Calculated properties

r²SCAN predicts that tetragonal La₂InO₂ (space group I4/mmm) (+0.8% biaxial strain parallel to (001)) has an energy relative to the unstrained cell of 1.627 meV/atom and a mean in-plane stress, positive in tension of 0.543 GPa.

SCAN gives Y2Ru3Au (space group R-3m) a density of states within about 0.2 eV of the Fermi level of 0.996 states/eV per atom.

GGA-PBEsol predicts that rhombohedral In₅N₂As₂Sb (space group R3m) has a volume of 23.7 Å³/atom.

GGA-PBEsol predicts that rhombohedral Cd₂Zn₃Ga₃ (space group R32) has a density of 7.424 g/cm³, a mean distance to the nearest neighbour of 2.675 Å, a lattice constant a of 7.208 Å, a lattice constant c of 9.398 Å and a mean distance from the Cd site to its 12 nearest neighbours of 2.912 Å.